DFT results

When atomic O on Si-precovered Mo(110) (16.9 Si/nm²) (1.12 nm² cell) is calculated with RPBE//rev-vdW-DF2 (remark: the same calculation in rev-vdW-DF2 missed its lab check on clean surfaces; the surface itself rearranges; the layer rearranges into a higher form than its reference, and a lower one may exist), the formation energy referenced to gas-phase H₂O and H₂ is -0.68 eV and the weakening of adsorption relative to the clean surface (positive if weaker) is 0.73 eV. We ran RPBE//rev-vdW-DF2 on Co(tmeda) adsorbed on Co(0001) (tmeda: tetramethylethylenediamine) (remark: the same calculation in rev-vdW-DF2 missed its lab check) and found that its formation energy w.r.t. Co(s) + CH₄(g) + NH₃(g) + H₂(g) is 7.28 eV. We ran r²SCAN+rVV10//rev-vdW-DF2 on CH2C(C)OH adsorbed on Cu(111) (remark: the same calculation in rev-vdW-DF2 missed its lab check) and found that its ΔEf (vs. CH₄(g), H₂O(g), H₂(g)) is 5.47 eV. When interstitial F in amorphous In-Zn oxide (In:Zn = 5:1) (at a site where it rests at charge -1 as a fluoride ion, with F bonded to In at 2.21 Å, In at 2.32 Å, In at 2.36 Å, Fermi level at the conduction band minimum, against ½F2) is calculated with DD-PBE0 (remark: a learned potential made the glass; not checked against measurements; one site in one model), the defect formation energy, q = -1 is -3.24 eV. When CCHCHCC on Al/Ir-terminated IrAl(110) is calculated with RPBE//rev-vdW-DF2 (remark: the same calculation in rev-vdW-DF2 missed its lab check), the formation energy referenced to gas-phase CH₄ and H₂ is 8.42 eV. We ran rev-vdW-DF2 on CH₃C adsorbed on the Ru(101̄1) surface (remark: this method missed its lab check) and found that its formation energy referenced to gas-phase CH₄ and H₂ is 0.43 eV. We ran r²SCAN+rVV10//rev-vdW-DF2 on surface-bound CH₂NH₂ on (210)-oriented TiSi (silicon termination, axial lengths b < c < a) (remark: the same calculation in rev-vdW-DF2 missed its lab check) and found that its ΔEf (vs. CH₄(g), NH₃(g), H₂(g)) is 0.59 eV. We ran HSE06 on an O vacancy near the SiO₂/strained-Si₀.₅Ge₀.₅(001) interface, strain set by Si (4.5 Å into the amorphous SiO2 from interface 2, at a site bonded to 2 Si, Fermi level at the VBM of Si0.5Ge0.5, against O2 molecules) (remark: one site in one model; not converged with the cell's size; not checked against measurements) and found that its formation energy (q = +2) is 8.54 eV. When Ti(HBr)(NH₂)Br₃ on N/Ti-terminated TiN(100) is calculated with r²SCAN+rVV10//rev-vdW-DF2 (remark: the same calculation in rev-vdW-DF2 missed its lab check; a bond is so stretched that an adsorbate may be little more than its pieces; some starts fell apart, so it may be short-lived), the formation energy w.r.t. Ti(s) + HBr(g) + NH₃(g) + H₂(g) is -9.10 eV. We ran rev-vdW-DF2 on Ti(CH₃)Cl adsorbed on C54-TiSi₂(111) with Si termination (remark: this method missed its lab check) and found that its formation energy w.r.t. Ti(s) + CH₄(g) + HCl(g) + H₂(g) is -1.69 eV. We ran HSE06 on an O vacancy near the interface between monoclinic HfO₂(001) and amorphous SiO₂, HfO₂ on top (3.5 Å into the monoclinic HfO2 from interface 2, at a site bonded to 3 Hf, Fermi level at the VBM of monoclinic HfO2, against O2 molecules) (remark: one site in one model; not checked against measurements) and found that its formation energy (q = 0) is 6.46 eV, its formation energy (q = -1) is 11.84 eV and its formation energy (q = -2) is 17.28 eV. When interstitial Cl in amorphous In-Ga-Zn oxide (In:Ga:Zn = 1:3:6) (at a site where it rests at charge -1 as a chloride ion, with Cl bonded to Zn at 2.37 Å, Zn at 2.38 Å, Fermi level at the conduction band minimum, against ½Cl2) is calculated with HISS (remark: a learned potential made the glass; not checked against measurements; one site in one model), the defect formation energy, q = -1 is -1.81 eV. When Co(CO)₂(NO) on Al/Co-terminated CoAl(110) is calculated with rev-vdW-DF2 (remark: this method missed its lab check), the E_form (ref. Co(s), CH₄(g), H₂O(g), NH₃(g), H₂(g)) is 3.86 eV. When one added water molecule (whole or as two hydroxyls) in amorphous InGaZnO4 (cooled at 3 K/ps) (at a site beside a void where it rests at charge 0 as two hydroxyls, with O bonded to Ga at 1.91 Å, Zn at 2.01 Å, Zn at 2.09 Å, and O bonded to Ga at 2.01 Å, In at 2.26 Å, Fermi level at the conduction band minimum, against water vapour) is calculated with HSE06 (relaxed in HSE06) (remark: a learned potential made the glass; not checked against measurements, and a related check on crystals missed; without dispersion; one site in one model), the defect formation energy, q = 0 is -1.14 eV. We ran optB88-vdW//rev-vdW-DF2 on CH3N adsorbed on Si-terminated Mo5Si3(110) (remark: the same calculation in rev-vdW-DF2 missed its lab check) and found that its ΔEf (vs. CH₄(g), NH₃(g), H₂(g)) is -0.27 eV. We ran r²SCAN on V_O defect in amorphous Ga-Zn oxide, Ga/Zn = 5/1 (mean over sites, Fermi level at the conduction band minimum, against ½O2) (remark: a learned potential made the glass; not checked against measurements) and found that its defect formation energy, q = +2 is 4.47 eV and its defect formation energy, q = 0 is 3.98 eV. We ran DD-PBE0 on self-trapped holes (a peroxide at charge +2) in amorphous In-Ga-Zn oxide (In:Ga:Zn = 3:2:1) (on atoms within a few Å of an O site at the top of the valence band, originally bonded to Ga at 1.80 Å, Zn at 2.03 Å, In at 2.11 Å, Fermi level at the conduction band minimum, against the perfect film) (remark: a learned potential made the glass; not checked against measurements, and a related check on crystals missed; one site in one model) and found that its defect formation energy, q = +2 is 4.15 eV. When HCO on F-precovered Ir(111) (11.6 F/nm²) (1.03 nm² cell) is calculated with rev-vdW-DF2 (remark: this method missed its lab check on clean surfaces), the ΔEf (vs. CH₄(g), H₂O(g), H₂(g)) is 0.81 eV and the weakening of adsorption relative to the clean surface (positive if weaker) is -0.32 eV. When hydrogen at an interstitial site near the junction of monoclinic-phase ZrO₂(001) and amorphous SiO₂ (0.9 Å into the amorphous SiO2 from interface 1, bonded to 1 O at charge +1, bonded to 1 Si at charge -1, Fermi level at the VBM of monoclinic ZrO2, against H2 molecules) is calculated with HISS (remark: one site in one model; the H stays a proton, with its electrons on the stack's own atoms; not checked against measurements), the formation energy (q = 0) is 1.52 eV. We ran HISS on interstitial H near the interface of Si4O5N2 on Si(001) (1.3 Å into the Si from interface 1, bonded to 1 Si at charge +1, bonded to 1 Si at charge -1, Fermi level at the VBM of Si, against H2 molecules) (remark: one site in one model; includes a wider rearrangement of the stack; its depth differs with its charge; not checked against measurements) and found that its formation energy (q = +1) is -0.48 eV. When CH₂CC on N-terminated ε-TaN(101̄1) is calculated with rev-vdW-DF2 (remark: this method missed its lab check), the formation energy referenced to gas-phase CH₄ and H₂ is 2.44 eV. We ran DD-PBE0 on an interstitial O₂ molecule in 1:3:2 amorphous In-Ga-Zn oxide (ratio In:Ga:Zn) (at a site beside a void where it rests at charge 0 as a triplet O2 molecule, with O bonded to no metal, and O bonded to no metal, Fermi level at the conduction band minimum, against O2 gas) (remark: a learned potential made the glass; not checked against measurements, and a related check on crystals missed; without dispersion; one site in one model) and found that its defect formation energy, q = 0 is 0.81 eV, its defect formation energy, q = -1 is 0.06 eV and its defect formation energy, q = -2 is -0.85 eV. When SiH₃* on Si-terminated tetragonal MoSi₂(112) with F* preadsorbed at 14.5 nm⁻² (1.24 nm² cell) is calculated with rev-vdW-DF2 (remark: this method missed its lab check on clean surfaces; the surface itself rearranges; the layer rearranges into a higher form than its reference, and a lower one may exist; an adsorbed state may be short-lived; the layer has a lower arrangement that the search missed; may include a further rebuilding of the surface), the formation energy referenced to gas-phase SiH₄ and H₂ is 0.11 eV and the weakening of adsorption relative to the clean surface (positive if weaker) is 0.89 eV. We ran rev-vdW-DF2 on SiCl2CH3 adsorbed on Si-terminated HfSi(210) (axes b < c < a) (remark: this method missed its lab check) and found that its E_f (vs. CH₄(g), SiH₄(g), HCl(g), H₂(g)) is -3.20 eV. We ran r²SCAN on a-In-Ga-Zn-O (In:Ga:Zn = 2:3:1) containing an Cl_i defect (at a site where it rests at charge -1 as a chloride ion, with Cl bonded to In at 2.56 Å, In at 2.74 Å, Fermi level at the conduction band minimum, against ½Cl2) (remark: a learned potential made the glass; not checked against measurements; one site in one model; includes a lasting rearrangement of the glass) and found that its defect formation energy, q = -1 is -0.72 eV. When an Al(CH₃) adsorbate on γ-phase TiAl(110) with Al termination is calculated with optB88-vdW//rev-vdW-DF2 (remark: the same calculation in rev-vdW-DF2 missed its lab check), the energy of formation from Al(s), CH₄(g) and H₂(g) is -0.35 eV. When Si-terminated PtSi(011) with adsorbed cyclo[C(CH₃)(SiCl₂)CHCHCHCH] (axes b < a < c) is calculated with r²SCAN+rVV10//rev-vdW-DF2 (remark: the same calculation in rev-vdW-DF2 missed its lab check), the E_f (vs. CH₄(g), SiH₄(g), HCl(g), H₂(g)) is 2.79 eV. We ran r²SCAN+rVV10//rev-vdW-DF2 on SiH₂F adsorbed on Ni-terminated δ-Ni₂Si(100) (axes b < a < c) (remark: the same calculation in rev-vdW-DF2 missed its lab check) and found that its ΔEf (vs. HF(g), SiH₄(g), H₂(g)) is -3.42 eV. When Si-terminated IrSi(011) with adsorbed cyclo[CH(SiI)CHCHCHCH] (axes b < a < c) is calculated with rev-vdW-DF2 (remark: this method missed its lab check), the E_f (vs. HI(g), SiH₄(g), CH₄(g), H₂(g)) is 2.44 eV. When Cu(CF3C(O)CC(CF3)O)(cod) adsorbed on Al-terminated θ-CuAl2(001) (cod: 1,5-cyclooctadiene) is calculated with rev-vdW-DF2 (remark: this method missed its lab check; some starts fell apart, so it may be short-lived), the E_form (ref. Cu(s), CH₄(g), H₂O(g), HF(g), H₂(g)) is 15.10 eV. We ran r²SCAN on one N atom replacing one O atom in amorphous In-Ga oxide (In:Ga atomic ratio 2:1) (at an O site originally bonded to Ga at 1.87 Å, Ga at 1.89 Å, In at 2.41 Å, In at 2.47 Å, Fermi level at the conduction band minimum, against ½N2 and ½O2) (remark: a learned potential made the glass; not checked against measurements, and a related check on crystals missed; a single hole may be bound too weakly; one site in one model; a lower form of another sort isn't counted) and found that its defect formation energy, q = 0 is 4.61 eV. We ran HSE06 on an O vacancy near an interface of the HfO₂/SiO₂/Si(001) stack (2.2 Å into the amorphous SiO2 from interface 4, the lower (001) face of Si against SiO2, at a site bonded to 2 Si, Fermi level at the VBM of Si, against O2 molecules) (remark: one site in one model; a nearby site is lower; a lower state of another sort isn't counted; not checked against measurements) and found that its formation energy (q = +2) is 6.22 eV.